DFT results

## AlN, interstitial H adjacent to Sc at the Al position (H$_{\mathrm{i}}$–Sc$_{\mathrm{Al}}$), charge 0, spin 1/2, about Cs symmetry, nucleus: Al with 4 N at 1.87 to 1.89 Å, 3.98 Å from the atom with the most spin
HSE06 results
remark: this charge is never the stable one
²⁷Al nuclear quadrupole coupling constant (NQCC): 1.48 MHz
η: 0.63
spin-up minus spin-down electron count in the atom's Voronoi cell: 0.011 electrons
s-projected spin magnetization within the atom's PAW sphere: 0.003 electrons
site-projected net spin of p character (PAW sphere): 0.005 electrons
d-orbital spin population in the atom's PAW sphere: 0.002 electrons